Computed values

With DFT-HSE06, we obtain for Ga2(SeO4)3 (R-3) a calculated band gap of 4.92 eV.
With DFT-r2SCAN, we obtain for Ti4Hf2C3S3 (C2/c, No. 15) a calculated band gap of 0.00 eV.
Calculations on Li4MnPtO6 (C2) with DFT-HSE06 yield a calculated band gap of 3.11 eV.
Calculations on PbSrSe2 (P4/mmm, No. 123) with DFT-HSE06 yield a calculated band gap of 1.27 eV.
With DFT-HSE06, we obtain for MnPO3F·2H2O (P-1) a calculated band gap of 5.38 eV.
Calculations on RbHf2P3O12 (R-3c, No. 167) with DFT-HSE06 yield a calculated band gap of 7.07 eV.
Calculations on BeLiRbH4 (P21/m, No. 11) with DFT-HSE06 yield a calculated band gap of 6.00 eV.
Calculations on WMoGe4 (P4/mmm) with DFT-r2SCAN yield a calculated band gap of 0.00 eV.
With DFT-r2SCAN, we obtain for Zn5Cu3 (P4/mmm, No. 123) a calculated band gap of 0.00 eV.
With DFT-HSE06, we obtain for BaFe2Nb2P6O24 (R3, No. 146) a calculated band gap of 4.17 eV.
With DFT-HSE06, we obtain for GaCdPS (R3m, No. 160) a calculated band gap of 2.13 eV.
With r2SCAN+U, we obtain for RhNi3Li2O8 (C2/m, No. 12) a calculated band gap of 0.20 eV.
Calculations on Sn3Pd4Sr2 (Cmce, No. 64) with DFT-HSE06 yield a calculated band gap of 0.00 eV.
With DFT-HSE06, we obtain for IrPtLi4O6 (C2, No. 5) a calculated band gap of 1.78 eV.
Calculations on In2AgNaS4 (I-4, No. 82) with DFT-HSE06 yield a calculated band gap of 2.22 eV.
With DFT-r2SCAN, we obtain for La2Ni4SbP3 (P-4m2) a calculated band gap of 0.00 eV.
With DFT-HSE06, we obtain for Bi3Ca6O (Cmc21, No. 36) a calculated band gap of 0.00 eV.
Calculations on CsNa2CrS4 (I-42m) with DFT-HSE06 yield a calculated band gap of 1.52 eV.
Calculations on Eu2LaB2N4 (Immm, No. 71) with DFT-HSE06 yield a calculated band gap of 0.00 eV.
With DFT-HSE06, we obtain for VSnMg2O6 (P1, No. 1) a calculated band gap of 2.72 eV.
With DFT-HSE06, we obtain for CuBaCsBr4 (P21/m, No. 11) a calculated band gap of 4.10 eV.
Calculations on PuRbCl6 (P-31c, No. 163) with r2SCAN+U yield a calculated band gap of 1.51 eV.
Calculations on SnBaF6 (R-3, No. 148) with DFT-HSE06 yield a calculated band gap of 7.85 eV.
With DFT-HSE06, we obtain for AuKI6 (P-1, No. 2) a calculated band gap of 1.37 eV.
Calculations on BaAg2Rb2I6 (C2/m, No. 12) with r2SCAN+rVV10 yield a calculated band gap of 2.86 eV.
With DFT-HSE06, we obtain for MoK2Br4F2 (Fmmm, No. 69) a calculated band gap of 1.89 eV.
With DFT-r2SCAN, we obtain for AlLa2Ge2 (C2/m, No. 12) a calculated band gap of 0.00 eV.
With DFT-HSE06, we obtain for C24H20N6O2 (P-1, No. 2) a calculated band gap of 2.74 eV.
Calculations on Cr4Cu3SrO12 (Im-3, No. 204) with DFT-HSE06 yield a calculated band gap of 0.00 eV.
With DFT-HSE06, we obtain for Tc2AgNaO8 (P-3m1, No. 164) a calculated band gap of 3.44 eV.
With DFT-HSE06, we obtain for In5Te3 (Cmcm, No. 63) a calculated band gap of 0.00 eV.
Calculations on MnNa2P5O15 (P21/m, No. 11) with r2SCAN+U yield a calculated band gap of 2.05 eV.